Calculated properties

Within HSE06, Cu3AsSeS3 in Aem2 (remark: doubtful) is found to have a theoretical bandgap of 0.42 eV. Al2F3 in C2/m (lattice parameters set to In2F3 values) was studied in MS2, where its theoretical bandgap equals 0.31 eV.